Simulation summary

formula & space group & system & functional & remark & Fermi-level DOS per atom [states/(eV atom)] \\
\hline
Ir & Fm-3m & randomly distributed substitutional Mo on Ir sites, 2.9 per 100 lattice sites & PBEsol & - & 0.88 \\
Al3Zr & I4/mmm & free-standing 2.8 nm thick (001) film, D023 structure, 19 atomic layers, both faces Al-terminated and cut 2.14 Å above the next Al/Zr layer & r2SCAN & - & 0.361 \\
TiSi2 & Fddd & randomly distributed substitutional W on Ti sites, 6.2 per 100 lattice sites, or 19% of the Ti sites & r2SCAN on PBEsol geometries & - & 0.22 \\
NbSi2 & P6222 & freestanding [2-1-10]-oriented nanowire, 0.59 nm in diameter,, 9 atoms per repeat, as Nb3Si6 & RPBE on rescaled r2SCAN geometries & partly reconstructed from the ideal cut; functionals differ widely on its moments & 0.869 \\